Q: What does HSE06 give for trigonal Rb3HCl2 (P-3m1)?
A: The calculated E_gap is 4.29 eV.